PBEsol gives Zr3Al (Pmmn) (remark: doubtful: the average over energy may be far from the value at the Fermi level itself, and can even change the other way) a DOS near E<sub>F</sub> (about ±0.2 eV) of 0.891 states/eV per atom.
r2SCAN predicts that Eu<sub>2</sub>O<sub>2</sub>Se (P-3m1) (uniaxial strain ε = -1% along [11-20]) has a DOS near E<sub>F</sub> (about ±0.2 eV) of 0.858 states/eV per atom, a spin polarisation in the vicinity of the Fermi level of 93.64 %, a largest local spin magnetic moment μ<sub>spin</sub> of 6.147 μB, a strain energy per atom of 0.658 meV/atom and a uniaxial normal stress (compression negative) of -1.120 GPa.
LDA gives Cu<sub>4</sub>ScMg (F-43m) (uniaxial strain ε = -1% along [111]) a DOS near E<sub>F</sub> (about ±0.2 eV) of 0.520 states/eV per atom, a strain energy per atom of 0.874 meV/atom and a uniaxial normal stress (compression negative) of -1.917 GPa.
PBEsol gives Co2Fe3 (C2/m) (-2.4% biaxial strain in the (001) plane) a DOS near E<sub>F</sub> (about ±0.2 eV) of 0.861 states/eV per atom, a spin polarisation in the vicinity of the Fermi level of -43.80 %, a largest local spin magnetic moment μ<sub>spin</sub> of 2.538 μB, a strain energy per atom of 19.01 meV/atom and a direction-averaged in-plane stress σ<sub>ip</sub> (positive for tension) of -11.92 GPa.
SOGGA11 gives CuAgPt (I4mm) (at the lattice parameters of AuAgCu) a DOS near E<sub>F</sub> (about ±0.2 eV) of 0.415 states/eV per atom and a Fermi velocity averaged over the Fermi surface of 7.576 10⁵ m/s.
r2SCAN+rVV10 predicts that TaReS3Te (P3m1) has a DOS near E<sub>F</sub> (about ±0.2 eV) of 0.712 states/eV per atom.
optPBE-vdW gives RuHf<sub>4</sub> (I4/m) a DOS near E<sub>F</sub> (about ±0.2 eV) of 1.116 states/eV per atom.
r2SCAN gives Al<sub>2</sub>CoLaMg (P4/mmm) a DOS near E<sub>F</sub> (about ±0.2 eV) of 0.284 states/eV per atom.